Computed values

- RhHCl2 adsorbed on Al/Rh-terminated RhAl(110): rev-vdW-DF2 shortest bond from adsorbate Rh to surface Al 2.27 Å, shortest bond from adsorbate Rh to surface Rh 2.86 Å, shortest bond from adsorbate Cl to surface Rh 2.52 Å, shortest bond from adsorbate H to surface Rh 1.86 Å, longest Rh-Cl bond length within the adsorbate 2.54 Å, Rh-H bond length within the adsorbate 1.68 Å
- gas-phase dissociation Zr(SiMe3)Cl3 → ZrCl3 + SiMe3: ωB97M-V//ωB97X-D3(BJ) (remark: not checked against measurements) bond dissociation energy at 0 K 2.43 eV
- β-Si3N4(0001) with 6.0 NH2 and 6.0 NH per nm², surface N atom (bonded to 3 H and Si; donating an H bond to Cl, donating an H bond to N; level with the adsorbate-free surface's top heavy atom) beside intact adsorbed TaCl5, coverage 0.67 per nm²: r2SCAN on r2SCAN+rVV10 geometries (remark: a bond of the surface opens) Bader charge of N (ground state) -1.53 e, Bader charge of N (with the core hole, counting its charge) -1.46 e
- TS1 (Si(OH)3-GeH3 + HF, Si–Ge cleavage, SiGe cluster model, aq.), 3 further explicit waters, etchant at 1 mol/L, associative path; at this point: Si-F forms and 2 H transfers: B3LYP-D4/C-PCM Si-Ge distance (bond to the leaving group) 2.394 Å, magnitude of the imaginary frequency 422 cm-1, Si-F distance (forming bond) 1.926 Å, angle between the forming bond and the bond to the leaving group 84 degrees
- F-43m GaAs containing 6.9×10²⁰ cm⁻³ of O_As defects (3.12% of As sites), neutral dopants in a periodic supercell, undoped r2SCAN lattice parameters, without SOC: r2SCAN meta-GGA (remark: not checked against measurements; its carriers are neither clearly free nor bound) shift of the valence band edge on doping (aligned at the host's cores) -0.079 eV, spectral weight kept by the valence band edge 92 %, share of the valence band edge on O 1.2 %
- Al–Ge co-doped polar o-phase ZrO2 (Pca2_1) with Al on 6.25% and Ge on 3.12% of cation sites, compensated by vacancies on 1.56% of O sites, zero stress, single Zr29Al2GeO63 SQS, single domain, axis 1 ∥ long axis, axis 3 ∥ P (fluorite reference): DFT-LDA (remark: not checked against measurements; the polar phase is strongly distorted) piezoelectric constant d33 -3.0 pm/V, piezoelectric constant d31 -0.1 pm/V, piezoelectric constant d32 -6.4 pm/V, piezoelectric constant d15 -4.5 pm/V, piezoelectric constant d24 16.6 pm/V, piezoelectric constant d33,f of a clamped film (along c) -5.33 pm/V
- amorphous Ga-Zn mixed oxide with a molar Ga-to-Zn ratio of 1:1, Ga atom (neighbours O at 1.84, 1.85, 1.87 and 1.87 Å; nearest metal Ga at 2.89 Å; 4.46 Å from the defect) at an O vacancy (charge +1; the missing O was bonded to 3 Ga; nearest metals Ga at 1.9 Å, Ga at 2.3 Å, Zn at 2.8 Å, Ga at 3.0 Å and Zn at 3.4 Å): r2SCAN meta-GGA (remark: a learned potential made the glass; this form is never the stable one in HSE06) net s spin on the atom (in its PAW sphere) 0.003 electrons, net p spin on the atom (in its PAW sphere) 0.003 electrons, net d spin on the atom (in its PAW sphere) 0.001 electrons
- dried amorphous SiO2 surface with strained, exposed Si and a free OH density of 1.4 nm⁻², surface O atom (bonded to Si, and to Al of the adsorbate; 0.9 Å below the adsorbate-free surface's top heavy atom) beside reacted AlEt3 (split into C4H10Al (on O) and C2H5 (on Si)), 0.69 nm⁻² coverage: PBEsol ΔSCF on r2SCAN+rVV10 geometries (remark: its lab check passed, but had no case like this; one small patch, and a learned potential made the glass; the surface is metastable, as it has a lower form; other products may be lower) core-level O 1s binding energy (from the vacuum level of the adsorbate-free surface, calibrated to one measured line) 536.92 eV, core-level O 1s binding-energy shift (relative to the substrate's own line) -1.26 eV
- WSi2 (I4/mmm), slip by 1/2[1-11] on (110), between atomic planes 2.27 Å apart: RPBE on r2SCAN geometries (remark: not checked against measurements) unstable stacking fault energy (also relaxed sideways) 1907 mJ/m²
- rock salt GaN with Zn on 16.7% of the cation sites and Si on 16.7% of the cation sites, stress-free, one quasi-random Ga32Zn8Si8N48 cell: r2SCAN+rVV10 (remark: not checked against measurements) lattice constant a 4.187 Å
- surface-fluorinated rutile SnO2(110) (4.7 F_t and 4.7 F_br per nm²), surface F atom (bonded to Sn; level with the surface's top heavy atom; one of 6 alike): r2SCAN+rVV10 bond length F-Sn 1.90 Å
- zinc- and titanium-codoped wurtzite GaN, with 8.33% and 8.33% of cation sites occupied, respectively, (0001) thin film under +2% biaxial strain, one quasirandom Ga40Zn4Ti4N48 supercell, monodomain state: DFT (PBEsol) (remark: not checked against measurements) piezoelectric constant e33 1.21 C/m², piezoelectric constant e31 -0.21 C/m², piezoelectric constant e15 -0.14 C/m², piezoelectric constant e31,f of a clamped film -0.59 C/m²